Simulation summary

r²SCAN+rVV10 gives tBuOH adsorbed on Ir(111), with a quarter layer of O in fcc hollows (2×2) (0.98 intact molecules per nm²) a shortest bond length between an O atom of the adsorbate and an Ir atom of the surface of 2.22 Å, a minimum H···O distance of the O–H···O hydrogen bonds donated by the adsorbate of 2.03 Å, a maximum adsorption-induced C–O bond length change of 0.047 Å, a largest C-C bond length change upon adsorption of -0.014 Å and a maximum adsorption-induced O–H bond length change of 0.010 Å.